## rhombohedral ordered In0.25Ga0.75As0.25Sb0.75 (R3m, No. 160)
r²SCAN results
atomic volume: 29 Å3/atom